Calculated properties

Within GGA-PBEsol, Hf0.5Zr0.5O2:Sr (6.25 cat%) in the monoclinic P21/c phase with compensating V_O on 3.12% of sites (lattice-matched to the polar phase's (111) plane under 0% biaxial strain, own minimum-energy orientation, cation disorder from a single Hf15Zr15Sr2O62 SQS) (remark: not checked against measurements; the monoclinic phase is strongly distorted) is found to have an energy difference from the polar Pca2_1 film, E − E_film(Pca2_1) of 50.5 meV per formula unit.

Within r²SCAN, ferroelectric orthorhombic (Pca2_1) ZrO2 with 1.56% uncompensated oxygen vacancies (per O site) (epitaxially matched to polar-phase (111) at -2% in-plane biaxial strain, oriented to minimize its own energy, Zr32O63 cell) (remark: not checked against measurements) is found to have an energy difference from the polar Pca2_1 film, E − E_film(Pca2_1) of -0.4 meV per formula unit.

polar orthorhombic (Pca21) ZrO2 with Be on 3.12% of the cation sites and compensating vacancies on 1.56% of the O sites (clamped to the polar phase's (001) plane at +2% biaxial strain, in its own lowest orientation, one quasi-random Zr31BeO63 cell) was studied in r²SCAN+rVV10 (remark: not checked against measurements), where its energy difference from the polar Pca2_1 film, E − E_film(Pca2_1) equals -3.0 meV per formula unit.

monoclinic (P21/c) Hf0.5Zr0.5O2 with Ce on 12.5% of the cation sites (clamped to the polar phase's (111) plane at +2% biaxial strain, in its own lowest orientation, one quasi-random Hf14Zr14Ce4O64 cell) was studied in r²SCAN+rVV10 (remark: not checked against measurements), where its energy difference from the polar Pca2_1 film, E − E_film(Pca2_1) equals 4.7 meV per formula unit.

HfO2 in the polar orthorhombic (Pca2₁) phase with anion-site N (3.12%) and compensating vacancies on 1.56% of the O sites (epitaxially matched to polar-phase (111) at +2% in-plane biaxial strain, oriented to minimize its own energy, Hf32O61N2 cell) was studied in r²SCAN+rVV10 (remark: not checked against measurements), where its energy difference from the polar Pca2_1 film, E − E_film(Pca2_1) equals 0.0 meV per formula unit.

Within LDA, barium-doped ZrO2, antipolar orthorhombic phase (Pbca), 6.25% of cation sites doped, 3.12% of oxygen sites vacant as compensation (lattice-matched to the polar phase's (001) plane under 0% biaxial strain, own minimum-energy orientation, cation disorder from a single Zr30Ba2O62 SQS) (remark: not checked against measurements) is found to have an energy difference from the polar Pca2_1 film, E − E_film(Pca2_1) of -19.3 meV per formula unit.

Within LDA, Ce-doped t-ZrO2 (P42/nmc, 6.25% Ce on cation sites) (lattice-matched to the polar phase's (111) plane under +1% biaxial strain, own minimum-energy orientation, cation disorder from a single Zr30Ce2O64 SQS) (remark: the same calculation in r2SCAN+rVV10 missed its lab check) is found to have an energy difference from the polar Pca2_1 film, E − E_film(Pca2_1) of 0.7 meV per formula unit.

t-Hf0.5Zr0.5O2:Mg (P42/nmc) with 6.25% Mg on the cation sublattice and 3.12% charge-compensating V_O on the O sublattice (lattice-matched to the polar phase's (111) plane under 0% biaxial strain, own minimum-energy orientation, cation disorder from a single Hf15Zr15Mg2O62 SQS) was studied in GGA-PBEsol (remark: the same calculation in r2SCAN+rVV10 missed its lab check; the tetragonal cell is distorted, and is tetragonal only on average), where its energy difference from the polar Pca2_1 film, E − E_film(Pca2_1) equals 2.1 meV per formula unit.